First-principles data

crystal, case, theory, remark, binding energy E_b of the titanium 2p3/2 level with respect to the vacuum level of the surface without adsorbates (calibrated to one measured line) [eV]
"OH/H-terminated AlN(10-10) (one OH on each top-layer Al, one H on each top-layer N)", "Ti atom (in C6H18N3Ti; bonded to 3 N, and to O of the surface) of the adsorbed product of the step O-H* + Ti(NMe2)4 → O-Ti(NMe2)3* + HNMe2, coverage = 1.08/nm2", r2SCAN ΔSCF on r2SCAN+rVV10 geometries, "its lab check passed, but had no case like this; the surface is metastable, as it has a lower form; its calibration, in a metal, may not carry over; the product may have lower forms; less sure for a transition metal in a compound", 461.07